DFT (r2SCAN) predicts that InBPAs in R3m, No. 160 (at the lattice parameters of GaBPAs) has an average nearest-neighbour interatomic distance of 2.106 angstrom and an average In-site bond length (4 nearest neighbors) of 2.407 angstrom.
r2SCAN+D3(BJ) gives Ti2Sn3S4Se6 in P3m1, No. 156 (at the lattice parameters of Hf2Sn3S4Se6) an average nearest-neighbour interatomic distance of 2.607 angstrom and an average Ti-site bond length (6 nearest neighbors) of 2.548 angstrom.
DFT (r2SCAN) gives TaAg2Al2Ge in I4/mmm, No. 139 (at the lattice parameters of TaNi2Al2Ge) an average nearest-neighbour interatomic distance of 2.576 angstrom and an average Ag-site bond length (8 nearest neighbors) of 2.581 angstrom.
DFT-PBEsol gives MoMnAs in P4/nmm, No. 129 (+3% strain along [100], no Poisson relaxation) an average nearest-neighbour interatomic distance of 2.533 angstrom, a minimum first-shell coordination distance d_min of Mn of 2.478 angstrom and a longest Mn–X distance (X = first-shell neighbor) of 2.802 angstrom.
hybrid DFT (HSE06) gives MgAsP in C222, No. 21 ([001]–[010] shear strain: +1.5%) an average nearest-neighbour interatomic distance of 2.379 angstrom, a minimum first-shell coordination distance d_min of P of 2.202 angstrom and a longest P–X distance (X = first-shell neighbor) of 2.615 angstrom.
rev-vdW-DF2 predicts that VTiNbS6 in Cm (-2.25% uniaxial strain along [010], other dimensions held) has an average nearest-neighbour interatomic distance of 2.402 angstrom, a minimum first-shell coordination distance d_min of Ti of 2.395 angstrom and a longest Ti–X distance (X = first-shell neighbor) of 2.478 angstrom.
HSE06+D3 predicts that CS14 in R-3m, No. 166 ((0001) in-plane biaxial strain of +3%, no out-of-plane cell relaxation) has an average nearest-neighbour interatomic distance of 1.940 angstrom, a minimum first-shell coordination distance d_min of C of 1.542 angstrom and a longest C–X distance (X = first-shell neighbor) of 1.542 angstrom.
DFT-PBEsol predicts that In3AlP2As2 in P1, No. 1 (at the lattice parameters of In3AlP2Sb2) has an average nearest-neighbour interatomic distance of 2.581 angstrom and an average As-site bond length (4 nearest neighbors) of 2.673 angstrom.
DFT (r2SCAN) gives Ti4MoCu3 in P4/mmm, No. 123 (-2.4% strain along [100], no Poisson relaxation) an average nearest-neighbour interatomic distance of 2.653 angstrom, a minimum first-shell coordination distance d_min of Cu of 2.643 angstrom and a longest Cu–X distance (X = first-shell neighbor) of 3.133 angstrom.
r2SCAN+D3(BJ) gives Nb3S4Se2 in P3m1, No. 156 (at the lattice parameters of Re3S4Se2) an average nearest-neighbour interatomic distance of 2.491 angstrom and an average Nb-site bond length (6 nearest neighbors) of 2.492 angstrom.
DFT (r2SCAN) gives LaPtAlO6 in P312, No. 149 ((10-10) in-plane biaxial strain of -3%, no out-of-plane cell relaxation) an average nearest-neighbour interatomic distance of 1.929 angstrom, a minimum first-shell coordination distance d_min of La of 2.356 angstrom and a longest La–X distance (X = first-shell neighbor) of 2.386 angstrom.
DFT (r2SCAN) gives Ni3AgCu2Al2 in R3m, No. 160 (at the lattice parameters of Ni3AgCu2Sn2) an average nearest-neighbour interatomic distance of 2.497 angstrom and an average Al-site bond length (14 nearest neighbors) of 2.804 angstrom.
DFT (r2SCAN) predicts that PdSiP2 in Ima2, No. 46 (at the lattice parameters of NiSiP2) has an average nearest-neighbour interatomic distance of 2.192 angstrom and an average Pd-site bond length (4 nearest neighbors) of 2.284 angstrom.
DFT-PBEsol predicts that Y4Rh2Co2BC in I4/mmm, No. 139 (-1.5% strain along [001], no Poisson relaxation) has an average nearest-neighbour interatomic distance of 2.276 angstrom, a minimum first-shell coordination distance d_min of Co of 1.747 angstrom and a longest Co–X distance (X = first-shell neighbor) of 1.796 angstrom.
DFT-PBEsol predicts that UIrSi in Pnma, No. 62 ((001) in-plane biaxial strain of +1.5%, no out-of-plane cell relaxation) has an average nearest-neighbour interatomic distance of 2.606 angstrom, a minimum first-shell coordination distance d_min of U of 2.818 angstrom and a longest U–X distance (X = first-shell neighbor) of 3.430 angstrom.
DFT (r2SCAN) gives V3B4 in Immm, No. 71 ([001]–[010] shear strain: +3%) an average nearest-neighbour interatomic distance of 1.944 angstrom, a minimum first-shell coordination distance d_min of V of 2.186 angstrom and a longest V–X distance (X = first-shell neighbor) of 2.381 angstrom.
rVV10 predicts that NpO2F2 in R-3m (+3% uniaxial strain along [11-20], other dimensions held) has an average nearest-neighbour interatomic distance of 2.040 angstrom, a minimum first-shell coordination distance d_min of O of 1.773 angstrom and a longest O–X distance (X = first-shell neighbor) of 1.773 angstrom.
DFT (r2SCAN) gives W2Ru5Ni in Amm2, No. 38 ((001) in-plane biaxial strain of +2%, no out-of-plane cell relaxation) an average nearest-neighbour interatomic distance of 2.682 angstrom, a minimum first-shell coordination distance d_min of Ni of 2.674 angstrom and a longest Ni–X distance (X = first-shell neighbor) of 2.775 angstrom.
DFT-PBEsol predicts that Fe5BGe2 in I4/mcm, No. 140 ((100) in-plane biaxial strain of +3%, no out-of-plane cell relaxation) has an average nearest-neighbour interatomic distance of 2.246 angstrom, a minimum first-shell coordination distance d_min of Fe of 2.176 angstrom and a longest Fe–X distance (X = first-shell neighbor) of 2.404 angstrom.
DFT (r2SCAN) predicts that SrMgSi4 in P6/mmm, No. 191 (remark: doubtful: two programs disagree under PBEsol) has an average nearest-neighbour interatomic distance of 2.659 angstrom and an average distance from the Si site to its first coordination shell of 2.644 angstrom.
DFT (r2SCAN) gives LaNi2AsN in Cmcm, No. 63 ([001]–[010] shear strain: +1.5%) an average nearest-neighbour interatomic distance of 2.161 angstrom, a minimum first-shell coordination distance d_min of Ni of 1.955 angstrom and a longest Ni–X distance (X = first-shell neighbor) of 1.956 angstrom.
hybrid DFT (HSE06) gives Hg2Zn3SSe4 in R3m, No. 160 (at the lattice parameters of Cd2Zn3SSe4) an average nearest-neighbour interatomic distance of 2.465 angstrom and an average Hg-site bond length (4 nearest neighbors) of 2.599 angstrom.
DFT (r2SCAN) gives TiAl3-type TaPd3 ((110) in-plane biaxial strain of +1%, no out-of-plane cell relaxation) an average nearest-neighbour interatomic distance of 2.759 angstrom, a minimum first-shell coordination distance d_min of Pd of 2.759 angstrom and a longest Pd–X distance (X = first-shell neighbor) of 2.818 angstrom.
DFT (r2SCAN) gives Au2AgSn in R3m, No. 160 (at the lattice parameters of Au2CuSn) an average nearest-neighbour interatomic distance of 2.681 angstrom and an average Ag-site bond length (7 nearest neighbors) of 2.687 angstrom.
DFT-PBEsol predicts that VMnIrRh in Pmmm, No. 47 ((001) in-plane biaxial strain of +4.5%, no out-of-plane cell relaxation) (remark: doubtful) has an average nearest-neighbour interatomic distance of 2.677 angstrom, a minimum first-shell coordination distance d_min of Mn of 2.677 angstrom and a longest Mn–X distance (X = first-shell neighbor) of 2.731 angstrom.
DFT (r2SCAN) gives Hf4AuGeC2 in P-6m2, No. 187 ((0001) in-plane biaxial strain of +3%, no out-of-plane cell relaxation) an average nearest-neighbour interatomic distance of 2.472 angstrom, a minimum first-shell coordination distance d_min of C of 2.309 angstrom and a longest C–X distance (X = first-shell neighbor) of 2.344 angstrom.
DFT-PBEsol predicts that Ti2MnNi2CoAl2 in P-4m2, No. 115 (at the lattice parameters of Ti2MnRh2CoAl2) has an average nearest-neighbour interatomic distance of 2.561 angstrom and an average Ni-site bond length (8 nearest neighbors) of 2.561 angstrom.
DFT-PBEsol predicts that Pt3Cu4 in R3m (on the lattice of Ni3Cu4) has an average nearest-neighbour interatomic distance of 2.415 angstrom and an average Pt-site bond length (12 nearest neighbors) of 2.535 angstrom.
DFT (r2SCAN) predicts that Mg2P2O7 in P21/c (on the lattice of Fe2P2O7) has an average nearest-neighbour interatomic distance of 1.619 angstrom and an average Mg-site bond length (6 nearest neighbors) of 2.153 angstrom.
DFT (r2SCAN) gives Nb2Mo2CN3 in P3m1 (+2.4% uniaxial strain along [0001], other dimensions held) an average nearest-neighbour interatomic distance of 2.192 angstrom, a minimum first-shell coordination distance d_min of N of 2.153 angstrom and a longest N–X distance (X = first-shell neighbor) of 2.366 angstrom.
hybrid DFT (HSE06) gives In4Se3 in Pnnm, No. 58 ([010]–[001] shear strain: +1.8%) an average nearest-neighbour interatomic distance of 2.714 angstrom, a minimum first-shell coordination distance d_min of In of 2.639 angstrom and a longest In–X distance (X = first-shell neighbor) of 3.578 angstrom.
hybrid DFT (HSE06) gives Sc3O4Br in P4/mmm (on the lattice of Lu3O4Br) an average nearest-neighbour interatomic distance of 2.292 angstrom and an average distance from the Sc site to its first coordination shell of 2.189 angstrom.